{"compound": "Lu4Te3O4", "space_group": "C2/m", "method": "HSE06", "calculated bandgap [eV]": 0.89}
{"compound": "Ti2HfMoC4", "space_group": "C2/m", "method": "HSE06", "calculated bandgap [eV]": 0.00}
{"compound": "HfSeTe", "space_group": "P-3m1", "system": "two-dimensional crystal, 2-layer slab", "method": "vdW-DF2", "remark": "doubtful: the gap is so narrow that the bands may be crossed or inverted", "calculated bandgap [eV]": 0.06}
{"compound": "Be2Si2SbAs3", "space_group": "C2", "method": "PBEsol", "calculated bandgap [eV]": 0.66}
{"compound": "Hf2Zr2Nb3N7", "space_group": "C2/m", "system": "(100) surface, 9.9 Å film", "method": "optB88-vdW", "calculated bandgap [eV]": 0.00}
{"compound": "FeCo3(11-20) surface", "space_group": "R-3m", "system": "slab thickness = 3.7 Å", "method": "HISS", "calculated bandgap [eV]": 0.00}
{"compound": "chalcopyrite CdGeAs2", "method": "LMBJ", "calculated bandgap [eV]": 0.51, "measured": "band gap 0.53 eV (chalcopyrite, 298 K)"}
{"compound": "In2Se(0001) surface", "space_group": "P63/mmc", "system": "slab thickness = 22.5 Å", "method": "HSEsol+SOC", "calculated bandgap [eV]": 0.00}
{"compound": "orthorhombic PtSi", "method": "HISS", "calculated bandgap [eV]": 0.00, "measured": "band gap 0 eV (B31, a metal, no gap)"}
{"compound": "Nb6WRh", "space_group": "I4/mmm", "system": "(100) surface, 11.4 Å film", "method": "PBEsol", "calculated bandgap [eV]": 0.00}
{"compound": "BaCuGa2(001) surface", "space_group": "Cmcm", "system": "slab thickness = 14.2 Å", "method": "r2SCAN", "calculated bandgap [eV]": 0.00}
{"compound": "MnNi3(0001) surface", "space_group": "R-3m", "system": "slab thickness = 4.0 Å", "method": "HSE06", "calculated bandgap [eV]": 0.00, "measured": "bulk MnNi3 (ordered fcc, Pm-3m): band gap 0 eV (metallic, no gap)"}
{"compound": "O3-CoO2", "system": "two-dimensional crystal, 4-layer slab", "method": "LDA", "calculated bandgap [eV]": 0.00}
{"compound": "CoNi5Cu10", "space_group": "Cmmm", "method": "r2SCAN", "calculated bandgap [eV]": 0.00}
{"compound": "WRuNi2(100) surface", "space_group": "I-4m2", "system": "slab thickness = 3.7 Å", "method": "PBEsol", "calculated bandgap [eV]": 0.00}
{"compound": "Ti2Nb", "system": "slab cut parallel to the (001) plane, t ≈ 13 Å, outermost Ti atoms replaced with Hf", "method": "PBEsol", "calculated bandgap [eV]": 0.00}
{"compound": "Mg2CuNiGe2", "space_group": "Ibam", "system": "(010) surface, 12.3 Å film", "method": "HSE06", "calculated bandgap [eV]": 0.00}
{"compound": "Nb3V4Sn2", "space_group": "P-3m1", "method": "r2SCAN+SOC", "calculated bandgap [eV]": 0.00}
{"compound": "CaIr2B2", "space_group": "Fddd", "system": "(010) surface, 6.9 Å film", "method": "r2SCAN", "calculated bandgap [eV]": 0.00}
{"compound": "Ta5Nb2", "system": "slab cut parallel to the (101) plane, ~10 Å thick ({710} of the parent cubic lattice)", "method": "SOGGA", "calculated bandgap [eV]": 0.00}
{"compound": "K2NaCrF6(110) surface", "space_group": "Fm-3m", "system": "slab thickness = 8.8 Å", "method": "HSE06", "calculated bandgap [eV]": 5.08}
{"compound": "Y6BSe3S2(010) surface", "space_group": "C2/m", "system": "slab thickness = 17.6 Å", "method": "HSE06", "calculated bandgap [eV]": 0.00}
{"compound": "ScAsSe", "space_group": "Pnma", "system": "(001) surface, 4.5 Å film", "method": "HISS", "calculated bandgap [eV]": 1.14}
{"compound": "AlSn4", "system": "slab cut parallel to the (001) plane, t ≈ 13 Å, outermost Sn atoms replaced with Pb", "method": "HSE06", "calculated bandgap [eV]": 0.00}
{"compound": "Ni5Ge(110) surface", "space_group": "Cmme", "system": "slab thickness = 8.1 Å", "method": "HSE06", "calculated bandgap [eV]": 0.00}
{"compound": "CaPtCuGa2(100) surface", "space_group": "I-4m2", "system": "slab thickness = 4.1 Å", "method": "HSE06", "calculated bandgap [eV]": 0.00}
{"compound": "Mg4Rh5Ge(110) surface", "space_group": "P4/mmm", "system": "slab thickness = 4.3 Å", "method": "HSE06", "calculated bandgap [eV]": 0.00}
{"compound": "Fe2CoNi3", "space_group": "Cmmm", "system": "(010) surface, 20.9 Å film", "method": "HSE06", "calculated bandgap [eV]": 0.00}
{"compound": "AsSe", "space_group": "Fm-3m", "method": "HISS", "calculated bandgap [eV]": 0.00, "measured": "AsSe (amorphous): optical gap 2.0 eV (approximate)"}
{"compound": "CdZnTe2", "space_group": "Pmc21", "method": "HSE12", "calculated bandgap [eV]": 2.06}
{"compound": "CoVO4(110) surface", "space_group": "Cmcm", "system": "slab thickness = 13.5 Å", "method": "HISS", "calculated bandgap [eV]": 3.36}
{"compound": "Ta4NbW5(110) surface", "space_group": "P4/mmm", "system": "slab thickness = 9.1 Å", "method": "r2SCAN", "calculated bandgap [eV]": 0.00}